## Ca₃Mg₃In₂(101̄0) surface [P6̄2m], thickness t = 13.9 Å
TM results
density of states within about 0.2 eV of the Fermi energy: 0.787 states/eV per atom

## MnRuNiAl(110) surface [F4̄3m], thickness t = 6.2 Å
HSE06 results
density of states within about 0.2 eV of the Fermi energy: 0.294 states/eV per atom
spin polarisation in the vicinity of the Fermi level: 10.40 %
largest atomic spin magnetic moment: 4.239 μ_B

## Ba₂AuSi(112̄0) surface [R3m], thickness t = 4.4 Å
HSE06 results
remark: doubtful
density of states within about 0.2 eV of the Fermi energy: 0.486 states/eV per atom

## TaFeB [P6̄2m]
PBEsol+SOC results
density of states within about 0.2 eV of the Fermi energy: 0.623 states/eV per atom